Simulation summary

| Crystal | Space group | Case | Method | Remark | Result |
|---|---|---|---|---|---|
| monoclinic CoCu | No. 12 | - | PBE | doubtful: the average over energy may be far from the value at the Fermi level itself, and can even change the other way | average DOS within approximately ±0.2 eV of the Fermi level 0.985 states/eV per atom; average band velocity magnitude at EF 2.609 10⁵ m/s; near-EF spin polarization -65.20 % |
| tetragonal Cd4SSeTe2 | No. 123 | - | r2SCAN+rVV10 | - | average DOS within approximately ±0.2 eV of the Fermi level 0.177 states/eV per atom |
| orthorhombic TaMo3 | No. 65 | - | PBEsol | - | average DOS within approximately ±0.2 eV of the Fermi level 0.470 states/eV per atom; average band velocity magnitude at EF 7.107 10⁵ m/s; direction-averaged ωp 7.202 eV; ⟨ρλ⟩ (orientational average) 8.395 10⁻¹⁶ Ω m² |
| TaW4 | C2/m | -2.4% biaxial strain in the (001) plane | PBE | - | average DOS within approximately ±0.2 eV of the Fermi level 0.385 states/eV per atom; strain energy per atom 29.50 meV/atom; mean in-plane stress (negative in compression) -11.87 GPa |
| NbO | Pm-3m | - | PBE | - | average DOS within approximately ±0.2 eV of the Fermi level 0.400 states/eV per atom |
| HfN | P63/mmc | on the lattice of NbN | r2SCAN+rVV10 | - | average DOS within approximately ±0.2 eV of the Fermi level 0.279 states/eV per atom; average band velocity magnitude at EF 5.626 10⁵ m/s |
| NbZr2O6 | I4/mmm | - | revPBE | - | average DOS within approximately ±0.2 eV of the Fermi level 0.514 states/eV per atom |
| Heusler VNi2Sn | No. 225 | - | PBEsol | - | average DOS within approximately ±0.2 eV of the Fermi level 1.179 states/eV per atom; average band velocity magnitude at EF 1.975 10⁵ m/s; near-EF spin polarization 50.33 %; c11 185.0 GPa; c12 185.0 GPa; c44 68.34 GPa |
| rhombohedral ScSbSe2Te | No. 160 | +0.8% (0001) biaxial strain | PBE+D3(BJ) | doubtful | average DOS within approximately ±0.2 eV of the Fermi level 0.102 states/eV per atom |
| monoclinic Ni4SiGe3 | No. 6 | [010] axis strained uniaxially by +1% | PBEsol | - | average DOS within approximately ±0.2 eV of the Fermi level 0.294 states/eV per atom; applied uniaxial stress (σ > 0 for tension) 0.876 GPa |
| orthorhombic FePtPdNi | No. 47 | +3% biaxial strain in (001), no Poisson relaxation | PBE | - | average DOS within approximately ±0.2 eV of the Fermi level 0.900 states/eV per atom; average band velocity magnitude at EF 2.810 10⁵ m/s; near-EF spin polarization -59.39 %; largest on-site spin moment 3.250 μ_B; strain energy per atom 29.11 meV/atom; mean in-plane stress (negative in compression) 10.68 GPa |
| cubic Ba2LaIrO6 | No. 225 | - | LAK | - | average DOS within approximately ±0.2 eV of the Fermi level 0.359 states/eV per atom; near-EF spin polarization -100 %; largest on-site spin moment 1.262 μ_B |
| TiVO4 | - | sheet, +0.8% biaxial strain in its plane | LDA (VWN) | - | average DOS within approximately ±0.2 eV of the Fermi level 0.592 states/eV per atom; near-EF spin polarization 98.78 %; largest on-site spin moment 0.826 μ_B |
| CoCuSnBi | P3m1 | - | WC | - | average DOS within approximately ±0.2 eV of the Fermi level 0.685 states/eV per atom; average band velocity magnitude at EF 4.536 10⁵ m/s |
| orthorhombic BaSrCoNiO5 | No. 47 | at 6 GPa | PBE | - | average DOS within approximately ±0.2 eV of the Fermi level 0.746 states/eV per atom; near-EF spin polarization -87.07 %; largest on-site spin moment 2.260 μ_B |
| orthorhombic Fe2CoPt2Ir3 | No. 25 | -3% biaxial strain in (010), no Poisson relaxation | PBEsol | - | average DOS within approximately ±0.2 eV of the Fermi level 1.133 states/eV per atom; near-EF spin polarization -5.56 %; largest on-site spin moment 2.576 μ_B; strain energy per atom 50.59 meV/atom; mean in-plane stress (negative in compression) -21.53 GPa |